Computed values

Q: What does DFT (r2SCAN) give for an In atom (bonded to 5 O; 3.50 Å from the defect) at an O vacancy holding two H (charge 0; as two H on metals; the missing O was bonded to 2 In and 2 Zn; nearest metals Zn at 2.0 Å, In at 2.1 Å, In at 2.2 Å, Zn at 2.5 Å and Zn at 3.4 Å) in non-crystalline In–Ga–Zn oxide with [In]:[Ga]:[Zn] = 2:1:1 (remark: such values missed their lab check, which had only other elements; a learned potential made the glass; the sign means little, as η is near 1)?
A: The C_Q(¹¹⁵In) is -163 MHz and the quadrupolar asymmetry parameter ηQ is 0.93.

Q: What does HSE06 on r²SCAN geometries give for an In atom (bonded to 6 O at 2.13 to 2.52 Å) in amorphous InGaZnO4 (a-InGaZnO4) (sample 1, generated by quenching, no defect introduced) (remark: such values missed their lab check, which had only other elements; a learned potential made the glass)?
A: The C_Q(¹¹⁵In) is 175 MHz.

Task: estimate the LAK on r²SCAN geometries result for an In atom (bonded to 5 O and 1 H; to 6 O without the defect; 2.29 Å from the defect) at an O vacancy holding two H (charge 0; as two H on metals; the missing O was bonded to 4 In; nearest metals In at 2.0 Å, In at 2.2 Å, In at 2.3 Å, In at 2.6 Å and In at 3.7 Å) in amorphous In2O3 (a-In2O3) (remark: such values missed their lab check, which had only other elements; a learned potential made the glass).
Answer: C_Q(¹¹⁵In) 264 MHz

Q: What does HSE06 on r²SCAN geometries give for an In atom (bonded to 6 O; 2.65 Å from the defect) at interstitial H (charge -1; as a hydroxyl; nearest metals In at 2.6 Å, Ga at 2.8 Å, Ga at 2.8 Å, In at 2.9 Å and Ga at 3.0 Å) in a-InGaO (In:Ga = 3:1) (remark: such values missed their lab check, which had only other elements; a learned potential made the glass; it may ionize in a larger cell; metals trap two of the electrons, and in HSE06 such forms are almost never as stable as charge +1; the sign means little, as η is near 1)?
A: The C_Q(¹¹⁵In) is -108 MHz.